DFT results

Hf(MeCp)2Me(OMe) adsorbed on amorphous SiO2 with 4.1 OH per nm², molecular adsorption, coverage 0.69 nm⁻² / rev-vdW-DF2//r²SCAN+rVV10 (remark: the same calculation in r2SCAN+rVV10 missed its lab check; one small patch, and a learned potential made the glass; the surface is metastable, as it has a lower form) / electronic adsorption energy ΔE_ads, exothermic negative: -1.32 eV
monoclinic HfO2 (P21/c), F on O's site next to interstitial H, charge +1, spin 1/2, on the O site with 3 Hf at a mean 2.08 Å, about C1 symmetry, nucleus: Hf with 7 O at 2.05 to 2.24 Å, 3.34 Å from the atom with the most spin / hybrid DFT (HSE06) (remark: this charge is never the stable one) / atomic spin population (Voronoi partitioning): 0.030 electrons / net s-electron spin within the atom's projector augmented-wave sphere: 0.001 electrons / d-projected spin magnetization within the atom's PAW sphere: 0.029 electrons
diamond cubic Si (Fd-3m), Mn on Si's site, charge -1, spin 2, about Cs symmetry, nucleus: Si with 4 Si at 2.33 to 2.36 Å, 3.89 Å from the atom with the most spin, mean of 2 alike / DD-PBE0 on HSE06 geometries (remark: may be spin-contaminated) / atomic spin population (Voronoi partitioning): 0.017 electrons
InP (110) surface, bare before adsorption, with 10.9 × 10¹⁴ H atoms/cm² adsorbed, 1.47 nm^2 surface supercell / r²SCAN+rVV10 (remark: a rebuilt layer, which a real surface needn't reach; from a provisional projection) / bond-averaged ICOHP before surface treatment for the retained back bonds to phosphorus of a raised surface indium atom binding 2 added H: -5.07 eV / mean ICOHP after surface treatment for the intact indium–phosphorus back bonds of a lifted surface In attached to 2 added H: -3.79 eV
low-density amorphous InGaZnO4 (5.24 g/cm³), O atom (bonded to 2 In and 1 Ga; 2.55 Å from the defect) at an O vacancy holding one H (charge +1; as H on metal; the missing O was bonded to 1 In and 2 Zn; nearest metals Zn at 1.8 Å, In at 2.2 Å, Zn at 2.9 Å, Ga at 3.1 Å and Ga at 3.2 Å) / DFT (r2SCAN) (remark: such values missed their lab check; a learned potential made the glass) / nuclear quadrupole coupling constant C_Q of ¹⁷O: 3.96 MHz / η_Q: 0.48
hydroxylated m-ZrO2(-111) surface (4.5 bridging OH/nm²), reaction MoCl5 → MoCl4* + Cl* at a full inhibitor layer of bis(dimethylamino)dimethylsilane (bound by SiMe2(NMe2)2 + H* → SiC4H12N* + C2H7N; 2.3 per nm²), simulation cell cross-section 1.33 nm² / HSE06-D3(BJ)//r²SCAN+rVV10 (remark: not checked against measurements; from a constrained structure, not a true saddle; the reference layer relaxed to a lower form) / energy of the transition state with respect to the separated reactants: 3.18 eV / E_TS − E_IS, with the adsorbed state as initial state (IS): 3.70 eV / E_TS(inhibited) − E_TS(uninhibited), each at its best site: 6.60 eV
gas-phase reaction AgCp + H2O → Ag(OH) + CpH / transition-state theory on ωB97M-V//PBE0-D3(BJ) (remark: not checked against measurements; the saddle lies below the separated products; the barrier from the reactants' complex may be much higher) / log10 of the effective first-order rate constant in s⁻¹ for 100 Pa of coreactant at 200 °C: 0.6 / log10 of the effective first-order rate constant in s⁻¹ for 100 Pa of coreactant at 300 °C: 0.9 / log10 of the effective first-order rate constant in s⁻¹ for 100 Pa of coreactant at 400 °C: 1.2
clean W(110) surface, Al atom (in C4H10AlO; bonded to O and C, and to 2 W of the surface) of reacted AlMe2(OiPr) (split into C4H10AlO (on W) and CH3 (on W)), θ = 0.88 nm⁻² / RPBE ΔSCF on r²SCAN+rVV10 geometries (remark: its lab check passed, but had no case like this; its calibration, in a metal, may not carry over; other products may be lower) / Al 2p3/2 core-level binding energy relative to E_F (calibrated against one experimental peak): 72.65 eV
bcc W(110) / 4 atomic planes of hcp Ti(0001) / fcc Cu(111) junction, bottom/middle/top, surface cell ratio 10:9:12, ε_max = 2.2%, in-plane rotation of close-packed rows between adjacent crystals 0° (lower interface), 29° (upper interface) / r²SCAN + Landauer transport (remark: this method missed its lab check on sharp joins of pure metals; an idealized interface) / areal resistance: 6.00 fΩ m² / mean electron reflection probability for incidence from the lower W: 83.1 % / mean reflection coefficient for electrons arriving from the top Cu layer: 87.3 % / areal Landauer conductance: 0.1420 ×10¹⁵ S/m²
WS⁺ formation from gas-phase WSF (e⁻ + WSF → WS⁺ + F + 2e⁻) / ωB97M-V//ωB97X-D3(BJ) (remark: not checked against measurements) / thermochemical reaction threshold ΔE(0 K): 13.59 eV
(CH3)3CN on the (110) surface of molybdenum precovered with 10.7 oxygen atoms per nm², cell cross-section 1.12 nm^2 / rev-vdW-DF2 (remark: this method missed its lab check on clean surfaces; the layer has a lower arrangement that the search missed) / formation energy referenced to gas-phase CH4, NH3 and H2: 0.78 eV / adsorption energy difference from the bare surface (positive if weaker): 0.10 eV
loss of one Br atom from adsorbed AlH3Br to the surface, forming AlH3* and Br*, on Al-terminated Al3Ti(110) / optB88-vdW//rev-vdW-DF2 (remark: this method puts whole depositions too far uphill) / ΔE_rxn (species adsorbed separately): 0.05 eV
Cl-substituted α-Al2O3(0001) (initially bare, 0.7 O replaced per nm², 2 Cl per replaced O), 1.37 nm^2 surface supercell / rev-vdW-DF2//r²SCAN+rVV10 / vacuum potential energy step change from the unmodified surface, relative to the deep-slab potential: 1.21 eV
amorphous In-Ga-Zn oxide (In:Ga:Zn = 4:2:3), O atom (bonded to 1 In, 2 Ga and 1 Zn; 2.81 Å from the defect) at an O vacancy holding two H (charge +2; as one H on metal and a hydroxyl; the missing O was bonded to 1 In, 1 Ga and 2 Zn; nearest metals Ga at 1.8 Å, Zn at 2.1 Å, In at 2.5 Å, Zn at 2.9 Å and Zn at 3.5 Å) / DFT (r2SCAN) (remark: such values missed their lab check; a learned potential made the glass) / nuclear quadrupole coupling constant C_Q of ¹⁷O: 4.25 MHz / η_Q: 0.51
hexagonal VSi2 (P6222, No. 180), C in an interstitial position (C_i) / DFT (r2SCAN) (remark: not checked against measurements) / formation energy relative to the most stable C site in the extreme V-rich limit, where a native defect has zero formation energy: 0.27 eV / formation energy relative to the most stable C site in the extreme Si-rich limit, where a native defect has zero formation energy: 0.00 eV / defect formation energy relative to the lowest-energy C site, with chemical potentials halfway between their extremes: 0.00 eV
NiAl (CsCl structure) Σ3 (111)[1-10] STGB containing S substituted for Al, number of solute atoms per unit GB area = 7.04 nm⁻² / LAK + Landauer transport (remark: the same calculation in r2SCAN missed its lab check on pure metals' clean boundaries; the solute changed the boundary's structure; may not be converged) / added area-specific resistance vs. the undoped boundary: 1.22 fΩ m² / areal resistance: 1.93 fΩ m² / mean electron reflectivity: 67.6 % / areal Landauer conductance: 0.3494 ×10¹⁵ S/m²
interstitial O atom beneath the NiSi2(111) surface with Si termination, weakest-bound O at 5.9 atoms/nm² (3/cell), most stable site at 2.58–5.16 Å depth, others still adsorbed / RPBE on rescaled rev-vdW-DF2 geometries (remark: the same calculation in rev-vdW-DF2 missed its lab check on pure metals; the layer reconstructs the surface, and other reconstructions may be lower; reference state: metastable, as a structure with a displaced host atom lies lower) / relative energy vs. surface O: 1.78 eV
fluorine incorporated in place of oxygen in an amorphous In-Zn-O network (In-to-Zn ratio of 2 to 1), In–O bond distances of 2.04, 2.05 and 2.11 Å at this oxygen site before the defect is introduced / DD-PBE0 (remark: a learned potential made the glass; not checked against measurements; one site in one model; the ion has left its site, so it's more like an interstitial near a neutral vacancy) / trap depth E_c − E_t (1+/1-): -0.73 eV
amorphous Si3N4, surface groups: 4.3 NH2/nm² + 4.3 NH/nm², reaction N-H* + Hf(OtBu)4 → N-Hf(OtBu)3* + tBuOH (Hf(OtBu)4 = tetrakis(tert-butoxo)hafnium) at a full inhibitor layer of acetylacetone (enol) (bound by Hacac + NH2* → C5H7O2* + NH3; 3.4 per nm²), less one molecule per cell,, simulation cell cross-section 1.16 nm² / rev-vdW-DF2//r²SCAN+rVV10 (remark: not checked against measurements; a higher saddle may lie on the way; its edge-sharing tetrahedra may be unusually reactive; one patch of a glass that a learned potential made; the slab has a lower form) / energy of the transition state with respect to the separated reactants: 2.96 eV / E_TS(inhibited) − E_TS(uninhibited), each at its best site: 3.60 eV
formation of the NH2⁺ fragment ion via e⁻ + Se(NH2) → Se + NH2⁺ + 2e⁻ in the gas phase / r²SCAN-D4//ωB97X-D3(BJ) (remark: not checked against measurements) / thermochemical reaction threshold ΔE(0 K): 13.82 eV
rutile-type TiO2, (101)-oriented film under +1% biaxial strain, space group P1 / DFT (PBEsol) (remark: not checked against measurements; its symmetry isn't settled) / strain energy relative to the unstrained cell: 6.5 meV per formula unit / mean of the two in-plane principal stresses (tension taken as positive): 3.2 GPa
otherwise H-covered 4H-SiC(0001), reaction SiH3* → SiH2* + H* (decomposition of an adsorbed fragment; the group's H moves to a surface Si atom that is two bonds from its site) at two neighbouring top atoms (Si-SiH3 and bare Si), periodic surface cell, 0.98 nm² / transition-state theory on rev-vdW-DF2//r²SCAN+rVV10 (remark: r2SCAN+rVV10 missed its lab check on barriers) / log10 k (k in s⁻¹) at 1100 °C: 11.6 / log10 k (k in s⁻¹) at 1350 °C: 11.8 / log10 k (k in s⁻¹) at 1600 °C: 11.9
dissociative ionization of gaseous ZrF4(CO) by electron impact to give ZrF4 + CO⁺ + 2 e⁻ / B2GP-PLYP-D3(BJ)//ωB97X-D3(BJ) (remark: not checked against measurements) / thermochemical reaction threshold ΔE(0 K): 14.34 eV
amorphous In-Ga oxide (In:Ga = 2:1), O atom (bonded to 4 In; 3.03 Å from the defect) at an O vacancy (charge 0; the missing O was bonded to 3 In and 1 Ga; nearest metals In at 1.7 Å, In at 2.0 Å, Ga at 2.2 Å, In at 2.7 Å and Ga at 3.3 Å) / HSE06 on r²SCAN geometries (remark: such values missed their lab check; a learned potential made the glass; includes a lasting rearrangement of the glass) / nuclear quadrupole coupling constant C_Q of ¹⁷O: 1.13 MHz